Q: What does DFT-PBEsol give for Sc$_{2}$SbBr$_{2}$ (P$\bar{3}$m1)?
A: The crystal density is 4.62 g/cc, the ΔE vs. competing phases is 14 meV per atom and the N(E$_{F}$) is 0.37 per eV per atom.

Q: What does Meep, on r2SCAN give for Sc$_{2}$HfIr$_{3}$ (Cmmm)?
A: The photomask dense-line image contrast is 92.5 % and the mask-induced best-focus difference between two pitches is 8.2 nm.

Q: What does DFT (r2SCAN) give for BaSrPbSi$_{3}$O$_{9}$ (P$\bar{1}$)?
A: The bulk modulus is 60 GPa.

Task: estimate the PBEsol against the same mixture relaxed again result for Li$_{3}$Y$_{13}$O$_{10}$N$_{6}$ (P4/mmm) (compare: mixture).
Answer: PBEsol decomposition energy ΔE$_{decomp}$ (compound minus competing-phase mixture) 34 meV per atom